r2SCAN+rVV10 gives the (110) surface of HfWO4 [#109] (9.6 Å film) a surface energy per unit area of 1.62 J m⁻².
r2SCAN+rVV10 gives a neutral Ag interstitial (Ag_i) in AuAgF6 [#149] (24-atom cell) a net spin magnetisation per cell of 1 μ_B and a largest local magnetic moment (spin contribution) of 0.219 μ_B.
HSE06 predicts that the (001) surface of Co4Ni [#71] (12.2 Å film) has a calculated energy band gap of 0.00 eV.
PBEsol gives Au replacing Cu (Au_Cu) in ZrCo4Cu [#216] (1 in 4) a N(E) within ~0.4 eV of EF of 1.232 states/eV per atom, a spin polarization around the Fermi energy of -58.20 %, a net spin magnetisation per cell of 17.16 μ_B and a largest local magnetic moment (spin contribution) of 1.208 μ_B.
r2SCAN predicts that the (10-10) surface of MgZrSb2 [#164] (14.1 Å film) has a N(E) within ~0.2 eV of EF of 0.296 states/eV per atom.
r2SCAN+SOC predicts that the (101) surface of Ag4Cu [I4/m] (10.0 Å film) (remark: doubtful) has a N(E) within ~0.2 eV of EF of 0.319 states/eV per atom.
r2SCAN gives Ca2MgAsSb [#36] a volume per atom of 28.0 A^3/atom.
r2SCAN predicts that YFe2GeP [#107] has a volume per atom of 14.7 A^3/atom.
LDA gives Au replacing Mg (Au_Mg) (4-fold site) in Mg6YAg4 [#187] (1 in 18) (remark: doubtful: it includes the strain energy of another functional's geometry) a substitution energy of -0.54 eV.
LDA gives a 2D sheet of BiAsSe3 [#160] (1 layer) a calculated energy band gap of 0.67 eV.
HSE06 gives a neutral Br interstitial (Br_i) in MoOBr4 [#79] (30-atom cell) a calculated largest gap near EF of 0.377 eV, a calculated highest occupied to lowest unoccupied eigenvalue gap of 0.365 eV, a net spin magnetisation per cell of 1 μ_B and a largest local magnetic moment (spin contribution) of 0.453 μ_B.
PBEsol gives PdPt3Ni4Ge2Ti2 [#107] a volume per atom of 13.8 A^3/atom.
HSE06 gives the (110) surface of Sc3Pd2Zn [#123] (7.0 Å film) (remark: doubtful: it includes the strain energy of another functional's geometry) a surface energy per unit area of 1.32 J m⁻².
r2SCAN gives Y2SiGeO7 [P43] a calculated energy band gap of 5.18 eV.
PBEsol predicts that ordered CaTa1.5Nb0.5Ru3 [#107] has a formation energy of -0.24 eV/atom.
HSE06 predicts that the (001) surface of LaIrGe2 [#63] (6.6 Å film) has a N(E) within ~0.2 eV of EF of 0.344 states/eV per atom.
HSEsol predicts that the (010) surface of Pd6Ag5Bi [Cmmm] (18.7 Å film) has an E_vac − EF of 4.65 eV.
PBEsol gives Rb2NbO3F [#107] a calculated energy band gap of 1.65 eV.
rVV10 gives Li2ThBr6 [#162] an elastic stiffness coefficient c33 of 25.75 GPa, an elastic stiffness coefficient c44 of 5.52 GPa and a Poisson's ratio from the Hill-averaged bulk and shear moduli of 0.292.
WC predicts that the (11-20) surface of RbAuTe [#194] (9.4 Å film) has a conduction band minimum below the vacuum level of 2.50 eV.
r2SCAN predicts that a neutral C interstitial in Ca2Rh3Ni [R-3m] (24-atom cell, from the pure elements) (remark: doubtful: the cell, or its vacuum, may be too small for this result) has a defect formation energy of 0.23 eV.
r2SCAN predicts that the (11-20) surface of Pb4SnS2Se3 [#166] (8.5 Å film) has a surface energy per unit area of 0.26 J m⁻².
r2SCAN+D3(BJ) predicts that AlGa2Se3 [#2] (remark: doubtful) has a conduction-band effective mass of 0.45 m_0.
r2SCAN gives the (11-20) surface of SrYZn2Ga2 [#164] (8.9 Å film) a surface energy per unit area of 1.21 J m⁻².